Crystal; Space group; Theory; Shortfall of the RPA's cohesive energy [eV per atom]
ordered LiTe₀.₅S₁.₅; #14; derived from diffusion Monte Carlo on cohesion (with LDA's fixed nodes) and from the RPA on formation and cohesion (on r²SCAN's orbitals); 0.10
CHCl₃; #62; derived from diffusion Monte Carlo on cohesion (with LDA's fixed nodes) and from the RPA on formation and cohesion (on r²SCAN's orbitals); 0.19
BaMg2P2; P-3m1; derived from diffusion Monte Carlo on cohesion (with LDA's fixed nodes) and from the RPA on formation and cohesion (on r²SCAN's orbitals); 0.06
TeSe₂; #5; derived from diffusion Monte Carlo on cohesion (with LDA's fixed nodes) and from the RPA on formation and cohesion (on r²SCAN's orbitals); 0.08
ordered Sr₀.₅Ca₀.₅Al₂O₄; #4; derived from diffusion Monte Carlo on cohesion (with LDA's fixed nodes) and from the RPA on formation and cohesion (on r²SCAN's orbitals); 0.28
Ba8P5H; I-4; derived from diffusion Monte Carlo on cohesion (with LDA's fixed nodes) and from the RPA on formation and cohesion (on r²SCAN's orbitals); 0.08
NaCl-type BaS; -; derived from diffusion Monte Carlo on cohesion (with LDA's fixed nodes) and from the RPA on formation and cohesion (on r²SCAN's orbitals); 0.19
ordered Sr₀.₅Ca₀.₅CO₃; #26; derived from diffusion Monte Carlo on cohesion (with LDA's fixed nodes) and from the RPA on formation and cohesion (on r²SCAN's orbitals); 0.32
MgBe₂Se₃; #9; derived from diffusion Monte Carlo on cohesion (with LDA's fixed nodes) and from the RPA on formation and cohesion (on r²SCAN's orbitals); 0.18
β-TeO₃; -; derived from diffusion Monte Carlo on cohesion (with LDA's fixed nodes) and from the RPA on formation and cohesion (on r²SCAN's orbitals); -0.14
AlSiCN; Pmm2; derived from diffusion Monte Carlo on cohesion (with LDA's fixed nodes) and from the RPA on formation and cohesion (on r²SCAN's orbitals); 0.27
diaspore (AlO(OH)); -; derived from diffusion Monte Carlo on cohesion (with LDA's fixed nodes) and from the RPA on formation and cohesion (on r²SCAN's orbitals); 0.27